Simulation summary

When tetragonal ZrZnGa2 (space group P4/mmm) is calculated with DFT-PBEsol, the calculated band gap E_g is 0.00 eV. We ran r²SCAN+rVV10 on a Cd dopant on an Ag site (CdAg) in tetragonal LiAgAl2Se4 (space group I-42m) (1 in 5) and found that its substitution energy is 0.97 eV. We ran BEEF-vdW on trigonal LaScPt2Ge2(11-20) surface (space group P-3m1) (8.7 Å film) and found that its E_vac − E_F is 4.25 eV. We ran DFT-PBEsol on a neutral Ga vacancy (VGa) (9-fold site) in monoclinic La2ZnGa2 (space group C2/m) (30-atom cell, from the pure elements) and found that its E_f is 1.96 eV. When a neutral K vacancy (VK) in tetragonal K2MgSnTe4 (space group I-42m) (32-atom cell) is calculated with MGGAC, the largest local magnetic moment (spin contribution) is 0.037 μB. We ran DFT-PBEsol on TaCu (space group P4/nmm) and found that its N(E) within ~0.2 eV of E_F is 0.756 states/eV per atom, its average band velocity magnitude at E_F is 4.562 10⁵ m/s, its G_VRH is 43.29 GPa, its E_VRH is 120.8 GPa, its C11 is 260.3 GPa and its C12 is 165.7 GPa. When Mg2HfTiP3N (space group C2/m) is calculated with DFT-PBEsol, the N(E) within ~0.4 eV of E_F is 0.206 states/eV per atom. When orthorhombic RhCu5Al6(010) surface (space group Cmmm) (6.3 Å film) is calculated with DFT-r2SCAN, the surface energy γ is 1.24 J m⁻².